crystal  space group  lab value  method  remark  heat of formation [eV per atom]
intermetallic ScPt2In  P4/mmm, #123  -  r²SCAN  -  -0.99
Mg4MoTeO10  Amm2, #38  -  GAM  -  -1.78
InAl5Sb6 (indium aluminum antimonide)  C222, #21  -  HSE  -  -0.27
In2Al2PSb3  Pmm2, #25  -  TM  -  -0.06
MgAg2SiSe4  I-42m, #121  -  BEEF-vdW  -  -0.50
Ag4SnSb (silver tin antimonide)  P4mm, #99  -  GGA-PBEsol  -  0.01
intermetallic BaCaGa  I4mm, #107  -  rMS-RPBEl  -  -0.25
intermetallic TiTa2Pt  Ama2, #40  -  r2SCAN+SOC  -  -0.60
Cs4Ag2CuAuTe4  Imm2, #44  -  rev-vdW-DF2  -  -0.66
Zn3AsBrCl2  Pm, #6  -  WC  -  -0.73
ScZn3AlO6 (scandium zinc aluminum oxide)  R3m, #160  -  r²SCAN  -  -2.51
GaAl2N2Sb  I-4m2, #119  -  MS1  -  -0.31
intermetallic TiCuAl6  P4/mmm, #123  -  HSE  -  -0.18
intermetallic LaPt4Ag  F-43m, #216  -  r²SCAN  -  -0.79
RbReCl6 (rubidium rhenium chloride)  R-3, #148  -  r2SCAN+D3(BJ)-ATM  -  -1.28
YZn3InO6 (yttrium zinc indium oxide)  R3m, #160  -  r2SCAN-L  doubtful: it includes the strain energy of another functional's geometry  -1.96
B6C  R-3m, #166  -  GGA-PBEsol  -  -0.01
Ga2GeSe  I-42d, #122  -  r²SCAN  -  -0.35
Li2NbSbO6  R-3  -  r2SCAN+D3(BJ)-ATM  -  -2.34
MgSc2O (magnesium scandium oxide)  R3m, #160  -  mBEEF  doubtful: it includes the strain energy of another functional's geometry  -1.50
Cd4SSe2Te  R3m, #160  -  r²SCAN  -  -0.59
Th3N4 (thorium nitride)  R-3m, #166  formation enthalpy -309 kcal/mol (298 K)  GGA-PBEsol  -  -1.69
Y2NiSi (yttrium nickel silicide)  Amm2, #38  -  MACE-MPA-0 (machine-learned potential)  -  -0.65
SrBiAs (strontium bismuth arsenide)  Cmcm, #63  -  PET-OMat-S (machine-learned potential)  -  -0.67
ZrPtS3Te  P3m1, #156  -  DFT-LDA  -  -1.12
intermetallic Nb3Ir  Pm-3n, #223  -  r²SCAN  -  -0.49
CdBe2STe2  C222, #21  -  GGA-PBEsol  -  -0.24
intermetallic ScTaMo4  F-43m, #216  -  HSE  -  -0.03
Sr2RuAgN (strontium ruthenium silver nitride)  P4/mmm, #123  -  r²SCAN  -  -0.42
Pb3ZnS3Te  R3m, #160  -  GGA-PBEsol  -  -0.42
Nb3WS8  C2/m  -  r²SCAN  doubtful: it includes the strain energy of another functional's geometry  -1.04
CuAuTe2  P3m1  -  GGA-PBEsol  -  0.05